{"formula": "uncovered TiN(100) compared with amorphous Al2O3 having an OH density of 7.2 nm⁻²", "case": "initial uptake of bis(tert-butylimido)bis(dimethylamido)molybdenum after the inhibitor aniline (100 Pa; a layer with a one-molecule gap in each cell wherever it stays), at 10 Pa precursor", "xc": "transition-state theory on rev-vdW-DF2//r²SCAN+rVV10 (no better than guessing on published processes)", "remark": "this method missed its lab check on sticking probabilities; first steps on ideal surfaces, not a film's selectivity; one patch of a glass that a learned potential made; the slab has a lower form; this approach missed its lab check on selectivity; uptake on TiN(100) is rough", "log10 of the uptake rate on TiN(100) over that on Al2O3 at 150 °C": -27.8}